Computed values

Compound; Space group; Functional; Calculated band gap [eV]
Ca5O8Cl2; C2, no. 5; an optimally tuned hybrid; 7.39
Ti4Na3O9; C2/m, no. 12; r²SCAN; 0.00